Computed values

Crystal  System  Theory  Remark  Result
alpha-cristobalite SiO₂ (101) surface, single silanol coverage 4.9 /nm²  reaction O-SiMe2(NMe2)* + H2 → O-SiHMe2* + HNMe2 (co-reactant's ligand exchange; following O-H* + SiMe2(NMe2)2 → O-SiMe2(NMe2)* + HNMe2; the grafted Si is bonded to one O of the surface), 1.63 nm² surface cell  r2SCAN+rVV10  not checked against measurements  adsorption energy before reaction (negative if bound) -0.07 eV; reaction energy (from the separated reactants to the separated products) 1.00 eV; reaction energy (from the separated reactants to the adsorbed products, before desorption) 0.77 eV; desorption energy of the gaseous product 0.23 eV
clean Si(001)-2×1 with rebonded SB steps  reaction SiH3Cl(g) → SiH2Cl* + H* (dissociative adsorption) at the two atoms of the upper terrace's last dimer (bare Si and bare Si), 4.73 nm² cell  HSE06-D3(BJ)//r2SCAN+rVV10  not checked against measurements; the steps were kept buckled, though a level form with spins is lower in some methods  adsorption energy before reaction (negative if bound) -0.52 eV; reaction energy (from the separated reactants to the product) -2.31 eV